Computed values

| Formula | Case | Functional | Remark | Result |
|---|---|---|---|---|
| amorphous phase of In-Ga-Zn-O with 3:1:1 cation stoichiometry | O atom (bonded to 2 In, 1 Ga and 1 Zn; 3.67 Å from the defect) at an O vacancy with one H 2.9 Å away (charge -1; as H on metal; the missing O was bonded to 2 In, 1 Ga and 1 Zn; the metals nearest to the vacant site are In at 1.4 Å, Ga at 1.7 Å, In at 2.5 Å, Zn at 2.5 Å and In at 3.6 Å) | r2SCAN | such values missed their lab check; a learned potential made the glass; metals trap two of the electrons, and in HSE06 such forms are almost never as stable as charge +1 | ¹⁷O C_Q 1.53 MHz; η (EFG) 0.65 |
| amorphous phase of In-Ga-Zn-O with 5:1:6 cation stoichiometry | O atom (bonded to 2 In and 2 Zn; 3.59 Å from the defect) (the lower in coupling of 2 such) at interstitial H (charge -1; as a hydroxyl; nearest metals Zn at 2.3 Å, Zn at 2.4 Å, Zn at 2.5 Å, In at 2.5 Å and Zn at 2.8 Å) | LAK on r2SCAN geometries | such values missed their lab check; a learned potential made the glass; it may ionize in a larger cell; metals trap two of the electrons, and in HSE06 such forms are almost never as stable as charge +1; the sign means little, as η is near 1 | ¹⁷O C_Q -2.47 MHz |
| amorphous Ga-Zn mixed oxide with a molar Ga-to-Zn ratio of 5:1 | O atom (bonded to 2 Ga and 1 Zn; 3.85 Å from the defect) at interstitial H (charge +1; as a hydroxyl; nearest metals Ga at 2.3 Å, Zn at 2.4 Å, Zn at 2.8 Å, Ga at 3.0 Å and Ga at 3.3 Å) | r2SCAN | such values missed their lab check; a learned potential made the glass | ¹⁷O C_Q 6.64 MHz; η (EFG) 0.50 |
| amorphous Ga-Zn mixed oxide with a molar Ga-to-Zn ratio of 1:1 | O atom (bonded to 2 Ga and 1 Zn; 4.00 Å from the defect) at interstitial H (charge -1; as H on metal; nearest metals Ga at 1.5 Å, Zn at 2.1 Å, Ga at 2.7 Å, Zn at 2.9 Å and Ga at 3.1 Å) | LAK on r2SCAN geometries | such values missed their lab check; a learned potential made the glass; usually not the lowest form at this charge; includes a lasting rearrangement of the glass | ¹⁷O C_Q 5.10 MHz |
| amorphous phase of In-Ga-Zn-O with 2:1:3 cation stoichiometry | O atom (bonded to 4 In; 3.71 Å from the defect) at interstitial H (charge -1; as a hydroxyl; nearest metals In at 2.3 Å, In at 2.5 Å, Zn at 2.5 Å, Zn at 2.6 Å and Zn at 2.7 Å) | r2SCAN | such values missed their lab check; a learned potential made the glass; metals trap two of the electrons, and in HSE06 such forms are almost never as stable as charge +1 | ¹⁷O C_Q -1.34 MHz; η (EFG) 0.82 |
| amorphous In-Ga mixed oxide with a molar In-to-Ga ratio of 2:1 | O atom (bonded to 3 In and 1 Ga; 3.54 Å from the defect) at interstitial H (charge -1; as a hydroxyl; nearest metals Ga at 2.4 Å, In at 2.5 Å, In at 2.6 Å, In at 2.6 Å and In at 2.9 Å) | LAK on r2SCAN geometries | such values missed their lab check; a learned potential made the glass; it may ionize in a larger cell; metals trap two of the electrons, and in HSE06 such forms are almost never as stable as charge +1 | ¹⁷O C_Q 2.93 MHz |
| amorphous Ga-Zn mixed oxide with a molar Ga-to-Zn ratio of 1:2 | O atom (of a hydroxyl; neighbours Zn at 1.94 Å (which has 4 O), Zn at 2.04 Å (4 O), Zn at 2.14 Å (4 O); H at 0.971 Å; 0.97 Å from the defect) at an O vacancy holding two H (charge +2; as one H on metal and a hydroxyl; the missing O was bonded to 1 Ga and 3 Zn; nearest metals Ga at 1.7 Å, Zn at 2.1 Å, Zn at 2.3 Å, Zn at 2.9 Å and Ga at 3.4 Å) | LAK on r2SCAN geometries | such values missed their lab check; a learned potential made the glass | ¹⁷O C_Q -6.34 MHz; η (EFG) 0.33 |
| amorphous Ga2O3 | O atom (bonded to 3 Ga; 2.66 Å from the defect) at an O vacancy with one H 2.1 Å away (charge -1; as H on metal; the missing O was bonded to 3 Ga; the metals nearest to the vacant site are Ga at 1.4 Å, Ga at 1.6 Å, Ga at 2.2 Å, Ga at 3.2 Å and Ga at 3.6 Å) | r2SCAN | such values missed their lab check; a learned potential made the glass; metals trap two of the electrons | ¹⁷O C_Q 5.31 MHz; η (EFG) 0.17 |
| amorphous In-Zn mixed oxide with a molar In-to-Zn ratio of 5:1 | O atom (bonded to 4 In at 2.10 to 2.42 Å), quenched structure 5, no defects | HSE06 on r2SCAN geometries | such values missed their lab check; a learned potential made the glass | ¹⁷O C_Q 2.61 MHz |
| amorphous phase of In-Ga-Zn-O with 1:3:2 cation stoichiometry | O atom (bonded to 1 In and 2 Ga; 2.84 Å from the defect) at interstitial H (charge -1; as H on metal; nearest metals Ga at 1.8 Å, In at 1.9 Å, Ga at 3.1 Å, Ga at 3.3 Å and Ga at 3.3 Å) | LAK on r2SCAN geometries | such values missed their lab check; a learned potential made the glass; usually not the lowest form at this charge; includes a lasting rearrangement of the glass | ¹⁷O C_Q 3.72 MHz |
| amorphous phase of In-Ga-Zn-O with 3:2:1 cation stoichiometry | O atom (of a hydroxyl; neighbours Ga at 2.04 Å (which has 5 O), In at 2.23 Å (6 O), In at 2.32 Å (6 O); H at 0.969 Å; 0.97 Å from the defect) at interstitial H (charge -1; as a hydroxyl; nearest metals Ga at 2.5 Å, In at 2.7 Å, In at 2.9 Å, In at 2.9 Å and In at 3.0 Å) | LAK on r2SCAN geometries | such values missed their lab check; a learned potential made the glass; it may ionize in a larger cell; metals trap two of the electrons, and in HSE06 such forms are almost never as stable as charge +1; includes a lasting rearrangement of the glass | ¹⁷O C_Q -7.04 MHz; η (EFG) 0.50 |
| amorphous In-Ga mixed oxide with a molar In-to-Ga ratio of 3:1 | O atom (bonded to 4 In; 3.56 Å from the defect) at an O vacancy holding one H (charge +1; as H on metal; the missing O was bonded to 3 In and 1 Ga; nearest metals In at 2.0 Å, In at 2.4 Å, Ga at 2.5 Å, In at 2.6 Å and In at 2.8 Å) | LAK on r2SCAN geometries | such values missed their lab check; a learned potential made the glass; includes a lasting rearrangement of the glass; the sign means little, as η is near 1 | ¹⁷O C_Q -1.90 MHz |
| amorphous In-Zn mixed oxide with a molar In-to-Zn ratio of 1:2 | O atom (bonded to 4 Zn; to 5 Zn without the defect; 3.21 Å from the defect) at interstitial H (charge -1; as a hydroxyl; nearest metals Zn at 2.2 Å, Zn at 2.2 Å, Zn at 2.6 Å, In at 2.7 Å and In at 2.9 Å) | LAK on r2SCAN geometries | such values missed their lab check; a learned potential made the glass; it may ionize in a larger cell; metals trap two of the electrons, and in HSE06 such forms are almost never as stable as charge +1 | ¹⁷O C_Q 2.33 MHz |
| amorphous In-Zn oxide (In:Zn = 1:5) | O atom (bonded to 1 In and 2 Zn at 1.94 to 2.06 Å), defect-free, quenched sample 6 | HSE06 on r2SCAN geometries | such values missed their lab check; a learned potential made the glass | ¹⁷O C_Q 2.80 MHz |
| amorphous In2O3 | O atom (bonded to 3 In at 2.05 to 2.15 Å) (the higher in coupling of 2 such), defect-free, quenched sample 7 | r2SCAN | such values missed their lab check; a learned potential made the glass | ¹⁷O C_Q 5.45 MHz; η (EFG) 0.83 |
| amorphous phase of In-Ga-Zn-O with 2:1:2 cation stoichiometry | O atom (bonded to 1 In, 1 Ga and 2 Zn; 3.78 Å from the defect) at an O vacancy with one H 2.2 Å away (charge -1; as H on metal; the missing O was bonded to 2 In and 1 Zn; the metals nearest to the vacant site are Zn at 1.7 Å, In at 2.0 Å, In at 2.4 Å, Zn at 2.9 Å and Ga at 3.5 Å) | HSE06 on r2SCAN geometries | such values missed their lab check; a learned potential made the glass; metals trap two of the electrons, and in HSE06 such forms are almost never as stable as charge +1 | ¹⁷O C_Q -3.22 MHz |
| amorphous In-Ga-Zn oxide (In:Ga:Zn = 1:2:1) | O atom (bonded to 1 In and 2 Ga; to 2 In and 2 Ga without the defect; 3.08 Å from the defect) at an O vacancy holding one H (charge -1; as H on metal; the missing O was bonded to 1 In and 2 Zn; nearest metals Zn at 1.7 Å, Zn at 1.9 Å, In at 2.3 Å, Ga at 3.3 Å and Ga at 3.7 Å) | HSE06 on r2SCAN geometries | such values missed their lab check; a learned potential made the glass; metals trap two of the electrons, and in HSE06 such forms are almost never as stable as charge +1 | ¹⁷O C_Q 3.93 MHz |
| amorphous phase of In-Ga-Zn-O with 4:2:3 cation stoichiometry | O atom (bonded to 1 In, 1 Ga and 1 Zn; 2.50 Å from the defect) at an O vacancy with one H 2.2 Å away (charge -1; as H on metal; the missing O was bonded to 2 In and 2 Ga; the metals nearest to the vacant site are In at 1.5 Å, Zn at 1.7 Å, In at 2.3 Å, Ga at 2.8 Å and Ga at 3.7 Å) | LAK on r2SCAN geometries | such values missed their lab check; a learned potential made the glass; metals trap two of the electrons, and in HSE06 such forms are almost never as stable as charge +1 | ¹⁷O C_Q 5.73 MHz |
| amorphous phase of In-Ga-Zn-O with 1:3:6 cation stoichiometry | O atom (bonded to 3 Ga; 3.15 Å from the defect) at an O vacancy (charge 0; the missing O was bonded to 1 Ga and 3 Zn; nearest metals Ga at 1.6 Å, Zn at 1.6 Å, Zn at 2.1 Å, Zn at 2.4 Å and Ga at 3.4 Å) | HSE06 on r2SCAN geometries | such values missed their lab check; a learned potential made the glass | ¹⁷O C_Q 4.61 MHz |
| amorphous In-Ga mixed oxide with a molar In-to-Ga ratio of 1:5 | O atom (bonded to 3 Ga at 1.81 to 1.89 Å), quenched structure 3, no defects | r2SCAN | such values missed their lab check; a learned potential made the glass | ¹⁷O C_Q 5.76 MHz; η (EFG) 0.08 |
| amorphous In-Ga mixed oxide with a molar In-to-Ga ratio of 1:2 | O atom (bonded to 1 In and 2 Ga at 1.82 to 2.12 Å) (the higher in coupling of 2 such), quenched structure 6, no defects | r2SCAN | such values missed their lab check; a learned potential made the glass | ¹⁷O C_Q 5.19 MHz; η (EFG) 0.28 |
| amorphous phase of In-Ga-Zn-O with 2:3:1 cation stoichiometry | O atom (bonded to 2 In and 2 Ga; 2.63 Å from the defect) at an O vacancy holding one H (charge -1; as H on metal; the missing O was bonded to 2 In and 2 Ga; nearest metals Ga at 1.8 Å, In at 2.4 Å, Ga at 2.5 Å, In at 3.1 Å and In at 3.3 Å) | HSE06 on r2SCAN geometries | such values missed their lab check; a learned potential made the glass; it may ionize in a larger cell; metals trap two of the electrons, and in HSE06 such forms are almost never as stable as charge +1 | ¹⁷O C_Q -2.76 MHz |
| amorphous In-Zn oxide (In:Zn = 1:1) | O atom (bonded to 2 In and 2 Zn; 3.02 Å from the defect) at an O vacancy with one H 4.6 Å away (charge -1; as H on metal; the missing O was bonded to 3 In and 1 Zn; the metals nearest to the vacant site are In at 1.7 Å, In at 2.3 Å, In at 2.5 Å, In at 2.5 Å and Zn at 3.5 Å) | LAK on r2SCAN geometries | such values missed their lab check; a learned potential made the glass; it may ionize in a larger cell; metals trap two of the electrons, and in HSE06 such forms are almost never as stable as charge +1 | ¹⁷O C_Q 5.97 MHz |
| amorphous phase of In-Ga-Zn-O with 1:1:4 cation stoichiometry | O atom (bonded to 1 Ga and 2 Zn; 2.98 Å from the defect) at an O vacancy (charge 0; the missing O was bonded to 2 Ga and 2 Zn; nearest metals Ga at 1.5 Å, Ga at 1.6 Å, Zn at 2.5 Å, Zn at 2.8 Å and Zn at 3.3 Å) | r2SCAN | such values missed their lab check; a learned potential made the glass; includes a lasting rearrangement of the glass; the sign means little, as η is near 1 | ¹⁷O C_Q 4.08 MHz; η (EFG) 0.96 |
| amorphous In-Ga mixed oxide with a molar In-to-Ga ratio of 1:1 | O atom (bonded to 2 In and 1 Ga; 3.04 Å from the defect) at an O vacancy holding one H (charge +1; as H on metal; the missing O was bonded to 1 In and 2 Ga; nearest metals Ga at 1.6 Å, In at 2.1 Å, Ga at 2.1 Å, In at 3.5 Å and Ga at 3.7 Å) | HSE06 on r2SCAN geometries | such values missed their lab check; a learned potential made the glass | ¹⁷O C_Q 3.00 MHz |
| amorphous In-Zn mixed oxide with a molar In-to-Zn ratio of 1:3 | O atom (bonded to 1 In and 3 Zn; 3.54 Å from the defect) at interstitial H (charge +1; as a hydroxyl; nearest metals Zn at 2.3 Å, In at 2.5 Å, In at 2.5 Å, In at 2.7 Å and In at 2.8 Å) | LAK on r2SCAN geometries | such values missed their lab check; a learned potential made the glass | ¹⁷O C_Q -1.97 MHz |
| amorphous In-Ga-Zn oxide (In:Ga:Zn = 10:1:1) | O atom (bonded to 3 In at 2.06 to 2.14 Å), defect-free, quenched sample 7 | r2SCAN | such values missed their lab check; a learned potential made the glass | ¹⁷O C_Q -3.84 MHz; η (EFG) 0.88 |
| amorphous In-Zn oxide (In:Zn = 2:1) | O atom (bonded to 2 In and 2 Zn; 2.60 Å from the defect) at an O vacancy holding two H (charge 0; as two H on metals; the missing O was bonded to 4 In; nearest metals In at 2.1 Å, In at 2.3 Å, In at 2.4 Å, In at 2.8 Å and Zn at 3.7 Å) | LAK on r2SCAN geometries | such values missed their lab check; a learned potential made the glass | ¹⁷O C_Q 2.96 MHz |
| InGaZnO4 quenched into the amorphous state at 3 K ps⁻¹ | O atom (bonded to 1 In and 3 Zn; 3.88 Å from the defect) at interstitial H (charge -1; as H on metal; nearest metals Ga at 1.8 Å, In at 1.9 Å, Ga at 2.6 Å, In at 2.8 Å and Zn at 3.5 Å) | LAK on r2SCAN geometries | such values missed their lab check; a learned potential made the glass; usually not the lowest form at this charge; includes a lasting rearrangement of the glass | ¹⁷O C_Q 1.11 MHz |
| amorphous phase of In-Ga-Zn-O with 1:4:1 cation stoichiometry | O atom (bonded to 1 In and 2 Ga; 2.69 Å from the defect) at an O vacancy with one H 2.0 Å away (charge -1; as H on metal; the missing O was bonded to 1 In and 2 Ga; the metals nearest to the vacant site are Ga at 1.5 Å, In at 1.6 Å, Ga at 2.3 Å, Ga at 3.3 Å and Zn at 3.6 Å) | r2SCAN | such values missed their lab check; a learned potential made the glass; metals trap two of the electrons, and in HSE06 such forms are almost never as stable as charge +1 | ¹⁷O C_Q 4.41 MHz; η (EFG) 0.57 |
| amorphous Ga-Zn mixed oxide with a molar Ga-to-Zn ratio of 2:1 | O atom (bonded to 2 Ga and 2 Zn; 2.42 Å from the defect) at interstitial H (charge -1; as H on metal; nearest metals Ga at 1.7 Å, Zn at 1.8 Å, Ga at 2.2 Å, Zn at 3.0 Å and Ga at 3.1 Å) | r2SCAN | such values missed their lab check; a learned potential made the glass; usually not the lowest form at this charge | ¹⁷O C_Q -2.89 MHz; η (EFG) 0.37 |
| amorphous In-Ga-Zn oxide (In:Ga:Zn = 2:1:1) | O atom (bonded to 3 In and 1 Zn; 3.01 Å from the defect) at interstitial H (charge -1; as H on metal; nearest metals In at 1.8 Å, In at 1.9 Å, Zn at 2.7 Å, Zn at 3.0 Å and In at 3.2 Å) | r2SCAN | such values missed their lab check; a learned potential made the glass; usually not the lowest form at this charge | ¹⁷O C_Q -2.61 MHz; η (EFG) 0.65 |